We ran AM05 on tetragonal As1 In1 Pt5 in P4/mmm and found that its calculated band gap is 0.00 eV.
We ran HISS on tetragonal In1 Ir2 Ti1 in I4/mmm (lattice fixed to that of HfIr₂In) and found that its calculated band gap is 0.00 eV.
When trigonal ordered NaTaSe₀.₅S₁.₅ in P3m1 is calculated with HSE, the calculated band gap is 1.02 eV.
We ran r2SCAN+SOC on orthorhombic B2 In1 Zr2 in Cmmm and found that its calculated band gap is 0.00 eV.